Simulation summary

DFT (PBEsol) gives TaS2 (R-3m) (remark: doubtful: it includes the strain energy of another functional's geometry) a heat of formation of -1.10 eV per atom. In experiments on TaS2 (phase not stated), the formation enthalpy is -84.6 kcal/mol (298 K). r2SCAN meta-GGA predicts that In2AlP2Sb (Imm2) (remark: doubtful: it includes the strain energy of another functional's geometry) has a heat of formation of -0.34 eV per atom. DFT (PBE) gives breithauptite (NiSb) a heat of formation of -0.27 eV per atom. Experimentally, it has a formation enthalpy of -66 kJ/mol (hexagonal, 298 K). DFT-LDA gives ZrCl4 (P2/c) (remark: doubtful: it includes the strain energy of another functional's geometry) a heat of formation of -2.00 eV per atom. When ZrCl4 (P2/c) is measured, the formation enthalpy is -982 kJ/mol, or -2.036 eV/atom (298 K). PET-MAD-S 1.6 (machine-learned potential) predicts that ZnSiAsSb (R3m) has a heat of formation of -0.14 eV per atom. DFT-LDA predicts that Ga2O3 (R-3) (remark: doubtful: it includes the strain energy of another functional's geometry) has a heat of formation of -2.05 eV per atom. Experiment gives Ga2O3 (C2/m) a formation enthalpy of -1080 kJ/mol (298 K). LAK gives PdPtSn8 (C222) (remark: doubtful: it includes the strain energy of another functional's geometry) a heat of formation of 0.00 eV per atom. PET-OMat-S (machine-learned potential) gives MoCoSi (Pnma) a heat of formation of -0.50 eV per atom.